{"compound": "NaEr(PO4)F", "space_group": "C2/m", "method": "r2SCAN", "ΔE_f [eV per atom]": -3.2}
{"compound": "rhombohedral CaI2", "space_group": "R-3m", "method": "r2SCAN+rVV10", "ΔE_f [eV per atom]": -1.8, "lab value": "CaI2 (P-3m1): formation enthalpy -533 kJ/mol (298 K)"}